DFT results

## RbPbBr3 (Cmcm)
r2SCAN+rVV10 results
hole effective mass along c: 0.45 m0
b-axis hole mass m_h,b: 1.0 m0
effective hole mass parallel to a: 1.1 m0